DFT results

When a neutral As-on-In antisite (next to 2 As and 2 P) in In2Ga4P3As3 (P1) (24-atom cell) is calculated with hybrid DFT (HSE06), the calculated maximum gap around the Fermi energy is 0.341 eV and the calculated gap between the highest occupied and lowest unoccupied levels is 0.341 eV.
When a nanosheet of InAlS3 (No. 36) (layer count 1) is calculated with HSE06+D3, the CBM depth below vacuum is 4.22 eV.
When Cd3ZnO4 (Cmmm) is calculated with DFT (PBEsol), the E_form is -1.11 eV atom⁻¹.
We ran r²SCAN+D3(BJ) on MgCd2ZnSe4 (No. 156) (remark: doubtful: it includes the strain energy of another functional's geometry) and found that its E_form is -0.92 eV atom⁻¹.